According to HSE06, LaNa2SbS4 (Imma) has a computed band gap of 2.10 eV.

According to HSE06, GaCr3CN (P-3m1) has a computed band gap of 0.00 eV.